DFT results

formula & case & functional & result \\
\hline
product complex of the gas-phase ligand exchange V(N(CH3)2)4 + SiH2Cl2 → V(N(CH3)2)3Cl + SiH2ClN(CH3)2 & doublet & ωB97X-D3(BJ) & silicon–nitrogen distance for the bond that the reaction forms 1.70 Å; Si-N MBO (bond formed on reaction) 1.13 \\
initial intermediate formed as H3PO4 with H3O⁺ breaks the Si-N bond of the silicon nitride model cluster Si(NHSiH3)(NH2)2-NHSiH3 in aqueous solution & 3 further explicit waters, etchant at 1 mol/L, its parts already together, associative path; at this point: adduct & B3LYP-D4/C-PCM & length of the Si–N bond to the leaving group 1.722 Å; d(Si–O) of the new bond 1.702 Å; entering group–reaction centre–leaving group bond angle 118 degrees \\
intermediate in the aqueous cleavage of the Si-N bond of SiF2-NH in the ring SiF2NH(SiH2NH) (a cluster model of silicon nitride) by OH⁻ & 3 further explicit waters, etchant at 1 mol/L, associative path; at this point: adduct & B3LYP-D4/C-PCM & length of the Si–N bond to the leaving group 1.900 Å; d(Si–O) of the new bond 1.676 Å; entering group–reaction centre–leaving group bond angle 97 degrees \\
third transition state in the aqueous cleavage of the Si-N bond of Si(NH2)2(OH)-NHSiH3 (a cluster model of silicon nitride) by NH2OH (by its O) & 3 further explicit waters, etchant at 1 mol/L, associative path; at this point: H transfer & B3LYP-D4/C-PCM & length of the Si–N bond to the leaving group 1.912 Å; imaginary-mode frequency νi (magnitude) 857 cm^-1 \\
the fourth intermediate in the aqueous cleavage of the Si-N bond of Si(NH2)F2-N(SiH3)2 (a cluster model of silicon nitride) by water (helped by NH3) & 3 further explicit waters, etchant at 1 mol/L, associative path; at this point: adduct & B3LYP-D4/C-PCM & length of the Si–N bond to the leaving group 1.828 Å \\
third transition state for Si–N bond cleavage by aqueous HF2⁻ in the silicon nitride cluster model Si(NH2)2(OH)-NHSiH3 & 4 further explicit waters, etchant at 1 mol/L, associative path; at this point: H transfer & B3LYP-D4/C-PCM & length of the Si–N bond to the leaving group 1.977 Å; imaginary-mode frequency νi (magnitude) 526 cm^-1 \\
first intermediate along the reaction coordinate for breaking the Si-N bond of SiF3-N(SiH3)2 (a cluster representing silicon nitride) with HF2⁻ in aqueous medium & 4 further explicit waters, etchant at 1 mol/L, associative path; at this point: adduct & B3LYP-D4/C-PCM & length of the Si–N bond to the leaving group 1.729 Å \\
third transition state in the aqueous cleavage of the Si-N bond of Si(NH2)(OH)2-N(SiH3)2 (a cluster model of silicon nitride) by HF with HCl & 3 further explicit waters, etchant at 1 mol/L, its parts already together, associative path; at this point: Si-N breaks & B3LYP-D4/C-PCM & length of the Si–N bond to the leaving group 2.456 Å; imaginary-mode frequency νi (magnitude) 165 cm^-1 \\
sixth transition state in the aqueous cleavage of the Si-N bond of Si(CH3)(NH2)2-NHSiH3 (a cluster model of SiCN) by HF2⁻ with NH4⁺ & 3 further explicit waters, etchant at 1 mol/L, its parts already together, associative path; at this point: Si-N breaks & B3LYP-D4/C-PCM & length of the Si–N bond to the leaving group 2.542 Å; imaginary-mode frequency νi (magnitude) 102 cm^-1 \\
first transition state in the aqueous cleavage of the Si-N bond of Si(OPO(OH)2)(OH)2-NHSiH3 (a cluster model of nitride in phosphoric acid) by water (helped by NH3) & 3 further explicit waters, etchant at 1 mol/L, associative path; at this point: Si-O forms and H transfer & B3LYP-D4/C-PCM & length of the Si–N bond to the leaving group 1.869 Å; imaginary-mode frequency νi (magnitude) 113 cm^-1; silicon–oxygen separation along the forming bond 2.440 Å; ∠(forming bond, bond to LG) 174 degrees \\
gas-phase ligand exchange Ru(Me-amd)2(CO)2 + SiH2I2 → Ru(Me-amd)I(CO)2 + SiH2IN(C(CH3)(NCH3))(CH3) & Me-amd: N,N'-dimethylacetamidinate & ωB97X-D3(BJ) & r_Si–N (new bond in product 2) 1.80 Å; Mayer bond order of the second product's new silicon–nitrogen bond 1.41; Si Hirshfeld charge (product 2) 0.30 e \\
reaction intermediate of Si-N bond cleavage by H2F3⁻ ions in water for Si(NHSiH3)(OH)2-NHSiH3, a molecular cluster model of silicon nitride & 3 further explicit waters, etchant at 1 mol/L, associative path; at this point: adduct & B3LYP-D4/C-PCM & length of the Si–N bond to the leaving group 1.998 Å; d(Si–F) of the new bond 1.724 Å; entering group–reaction centre–leaving group bond angle 177 degrees \\
the fourth transition state in the aqueous cleavage of the Si-N bond of Si(NHSiH3)(NH2)2-NHSiH3 (a cluster model of silicon nitride) by H2F3⁻ & 3 further explicit waters, etchant at 1 mol/L, associative path; at this point: H transfer & B3LYP-D4/C-PCM & length of the Si–N bond to the leaving group 1.886 Å; imaginary-mode frequency νi (magnitude) 844 cm^-1 \\
first transition state in the aqueous cleavage of the Si-N bond of Si(OH)3-NHSiH3 (a cluster model of silicon nitride) by water & 4 further explicit waters, in pure water, associative path; at this point: Si-O forms & B3LYP-D4/C-PCM & length of the Si–N bond to the leaving group 1.915 Å; imaginary-mode frequency νi (magnitude) 142 cm^-1; silicon–oxygen separation along the forming bond 2.315 Å; ∠(forming bond, bond to LG) 171 degrees \\
the first transition state in the aqueous cleavage of the Si-N bond of Si(CH3)3-NHSiH3 (a cluster model of SiCN) by water (helped by NH3) & 3 further explicit waters, etchant at 1 mol/L, associative path; at this point: Si-O forms & B3LYP-D4/C-PCM & length of the Si–N bond to the leaving group 1.869 Å; imaginary-mode frequency νi (magnitude) 124 cm^-1; silicon–oxygen separation along the forming bond 2.304 Å; ∠(forming bond, bond to LG) 174 degrees \\
the third transition state in the aqueous cleavage of the Si-N bond of Si(OSiH3)2(NH2)-NHSiH3 (a cluster model of silicon oxynitride) by H3PO4 with H3O⁺ & 3 further explicit waters, etchant at 1 mol/L, its parts already together, associative path; at this point: Si-N breaks & B3LYP-D4/C-PCM & length of the Si–N bond to the leaving group 2.660 Å; imaginary-mode frequency νi (magnitude) 94 cm^-1 \\
third intermediate in the aqueous cleavage of the Si-N bond of SiF2-NH in the ring SiF2NH(SiH2NH)3 (a cluster model of silicon nitride) by OH⁻ & 3 further explicit waters, etchant at 1 mol/L, associative path; at this point: adduct & B3LYP-D4/C-PCM & length of the Si–N bond to the leaving group 1.847 Å; d(Si–O) of the new bond 1.663 Å; entering group–reaction centre–leaving group bond angle 113 degrees \\
fourth intermediate in the aqueous cleavage of the Si-N bond of SiCl(OH)2-NHSiH3 (a cluster model of nitride with leftover Cl) by HF with H3PO4 & 3 further explicit waters, etchant at 1 mol/L, its parts already together, associative path; at this point: adduct & B3LYP-D4/C-PCM & length of the Si–N bond to the leaving group 1.967 Å; d(Si–F) of the new bond 1.628 Å; entering group–reaction centre–leaving group bond angle 87 degrees \\
third transition state in the aqueous cleavage of the Si-N bond of Si(CH3)(OH)2-NHSiH3 (a cluster model of SiCN) by F⁻ with NH4⁺ & 3 further explicit waters, etchant at 1 mol/L, its parts already together, associative path; at this point: Si-N breaks & B3LYP-D4/C-PCM & length of the Si–N bond to the leaving group 2.477 Å; imaginary-mode frequency νi (magnitude) 129 cm^-1 \\
the gas-phase addition MoO2Br2 + SiH3N(CH3)2 → MoO(N(CH3)2)(SiH3O)Br2 & - & ωB97X-D3(BJ) & silicon–nitrogen distance across the broken bond in the product 4.51 Å; Si-N Mayer BO (cleaved bond, product) 0.00; d(Mo–N) of the new bond in the product 1.87 Å; Mayer bond order between the newly bonded Mo and N atoms in the product 1.25; d(Si–O) of the new bond in the product 1.65 Å; Mayer bond order between the newly bonded Si and O atoms in the product 1.00 \\
2nd intermediate of F⁻ cleaving the Si–N bond of Si(OH)3–NHSiH3 (cluster model, silicon nitride) in aqueous solution & 4 further explicit waters, etchant at 1 mol/L, associative path; at this point: adduct & B3LYP-D4/C-PCM & length of the Si–N bond to the leaving group 1.995 Å; d(Si–F) of the new bond 1.713 Å; entering group–reaction centre–leaving group bond angle 174 degrees \\
sixth transition state in the aqueous cleavage of the Si-N bond of Si(NH2)3-N(SiH3)2 (a cluster model of silicon nitride) by HF with H3PO4 & 3 further explicit waters, etchant at 1 mol/L, its parts already together, associative path; at this point: H transfer & B3LYP-D4/C-PCM & length of the Si–N bond to the leaving group 1.819 Å; imaginary-mode frequency νi (magnitude) 454 cm^-1 \\
second Si–N cleavage intermediate of Si(OH)3-NHSiH3 (SiN_x cluster model) in water with OH⁻ as the attacking species & 2 further explicit waters, etchant at 1 mol/L, associative path; at this point: adduct & B3LYP-D4/C-PCM & length of the Si–N bond to the leaving group 2.069 Å \\
the third intermediate in the aqueous cleavage of the Si-N bond of SiF3-N(CH3)SiH3 (a cluster model of SiCN) by HF & 3 further explicit waters, etchant at 1 mol/L, associative path; at this point: adduct & B3LYP-D4/C-PCM & length of the Si–N bond to the leaving group 1.974 Å; d(Si–O) of the new bond 1.877 Å; entering group–reaction centre–leaving group bond angle 85 degrees \\
the first transition state in the aqueous cleavage of the Si-N bond of Si(NH2)2(OH)-NHSiH3 (a cluster model of silicon nitride) by acid hydrolysis with H3O⁺ & 6 further explicit waters, etchant at 1 mol/L, associative path; at this point: Si-O forms & B3LYP-D4/C-PCM & length of the Si–N bond to the leaving group 1.710 Å; imaginary-mode frequency νi (magnitude) 105 cm^-1; silicon–oxygen separation along the forming bond 2.369 Å; ∠(forming bond, bond to LG) 84 degrees \\
third transition state in the aqueous cleavage of the Si-N bond of Si(SiH3)2(NH2)-NHSiH3 (a cluster model of silicon-rich nitride) by HF2⁻ & 3 further explicit waters, etchant at 1 mol/L, associative path; at this point: H transfer & B3LYP-D4/C-PCM & length of the Si–N bond to the leaving group 1.939 Å; imaginary-mode frequency νi (magnitude) 1029 cm^-1 \\
the product complex of the gas-phase reaction Ti(N(CH3)2)4 + Si(NH2)4 → Ti(N(CH3)2)3(NH2) + Si(NH2)3(N(CH3)2) & singlet; second reactant: a molecular model of an amino group; surface modeled: silicon nitride & ωB97X-D3(BJ) & silicon–nitrogen distance for the bond that the reaction forms 1.73 Å; Si-N MBO (bond formed on reaction) 1.03 \\
first activated complex formed as H3PO4 breaks the Si–N bond of SiF3–N(SiH3)2 (a cluster mimicking silicon nitride) in aqueous medium & 6 further explicit waters, etchant at 1 mol/L, associative path; at this point: Si-O forms and H transfer & B3LYP-D4/C-PCM & length of the Si–N bond to the leaving group 1.688 Å; imaginary-mode frequency νi (magnitude) 74 cm^-1; silicon–oxygen separation along the forming bond 2.439 Å; ∠(forming bond, bond to LG) 83 degrees \\
the reactant complex of the gas-phase protolysis Si(CH3)3(N(CH3)2) + CH3C(O)OH → Si(CH3)3(OC(CH3)(O)) + HN(CH3)2 & singlet & ωB97X-D3(BJ) & r_Si–N (bond cleaved in the reaction) 1.77 Å; MBO(Si–N) for the bond broken during the reaction 0.91; r_H–O (bond cleaved in the reaction) 1.02 Å; MBO(H–O) for the bond broken during the reaction 0.87; silicon–oxygen distance for the bond that the reaction forms 3.68 Å; Si-O MBO (bond formed on reaction) 0.00 \\
reaction intermediate of Si-N bond cleavage by HF2⁻ ions in water for Si(NH2)3-NH2, a molecular cluster model of silicon nitride & 4 further explicit waters, etchant at 1 mol/L, associative path; at this point: adduct & B3LYP-D4/C-PCM & length of the Si–N bond to the leaving group 2.014 Å; d(Si–F) of the new bond 1.723 Å; entering group–reaction centre–leaving group bond angle 178 degrees \\
the second transition state in the aqueous cleavage of the Si-N bond of SiF3-N(SiH3)2 (a cluster model of silicon nitride) by water & 6 further explicit waters, in pure water, associative path; at this point: H transfer & B3LYP-D4/C-PCM & length of the Si–N bond to the leaving group 1.739 Å; imaginary-mode frequency νi (magnitude) 199 cm^-1 \\
the third transition state in the aqueous cleavage of the Si-N bond of Si(CH3)(NH2)2-NHSiH3 (a cluster model of SiCN) by H3PO4 with H3O⁺ & 3 further explicit waters, etchant at 1 mol/L, its parts already together, associative path; at this point: Si-N breaks & B3LYP-D4/C-PCM & length of the Si–N bond to the leaving group 3.134 Å; imaginary-mode frequency νi (magnitude) 46 cm^-1 \\